| Crystal | Functional | Remark | Result |
|---|---|---|---|
| one Pt atom on free-standing monolayer 1H-TaS2 with one Ta vacancy | RPBE on rev-vdW-DF2 geometries | not checked against measurements; leaving the opening costs more | energy barrier for passing through the monolayer from the landing site 0.17 eV; barrier to cross the sheet from its most stable binding site 0.34 eV |
| F/h-BN (one atom on a free-standing monolayer with a single B vacancy) | r2SCAN+rVV10 | r2SCAN+rVV10 missed the one such barrier measured; only between two bound sites, not for getting free; leaving the opening costs more | energy barrier for passing through the sheet from the landing site 0.93 eV |
| one Cs atom on free-standing monolayer 1T-PtSe2 with one Se vacancy in the upper face | HSE06+rVV10 on r2SCAN+rVV10 geometries | not checked against measurements | crossing barrier from the upper face to the lower face, with the landed adatom as initial state 5.68 eV; energy barrier for penetration through the sheet from below, measured from the landing site 5.28 eV |
| lone chromium adatom on suspended monolayer 1H-MoSe<sub>2</sub> with one Mo and three of its coordinating Se atoms missing, cut from the upper surface | RPBE on r2SCAN+rVV10 geometries | not checked against measurements; leaving the opening costs more | crossing barrier from the upper face to the lower face, with the landed adatom as initial state 1.16 eV; energy barrier for penetration through the sheet from below, measured from the landing site 1.16 eV |
| one W atom on free-standing pristine monolayer h-BN | RPBE on r2SCAN+rVV10 geometries | not checked against measurements; assumes that the spin changes freely | energy barrier for passing through the monolayer from the landing site 3.78 eV |
| individual Cu atom on a free-standing graphene membrane with one C vacancy, its 3 undercoordinated neighbours replaced by N | r2SCAN+rVV10 | not checked against measurements; leaving the opening costs more | energy barrier for passing through the monolayer from the landing site 1.06 eV |
| Pd adatom on a free-standing 1T-HfSe<sub>2</sub> monolayer with a nearest-neighbour Se divacancy across the layer, one vacancy in the top and one in the bottom face | RPBE on r2SCAN+rVV10 geometries | not checked against measurements; the empty opening is metastable; leaving the opening costs more | energy barrier for passing through the monolayer from the landing site 1.09 eV |
| Ru adatom on free-standing O-doped 1H-TaS<sub>2</sub> monolayer (one upper-face S replaced by O) | rev-vdW-DF2 | not checked against measurements; a trap on the path costs more to leave; from below, a trap on the path costs more to leave | crossing barrier from the upper face to the lower face, with the landed adatom as initial state 1.98 eV; energy barrier for penetration through the sheet from below, measured from the landing site 2.54 eV |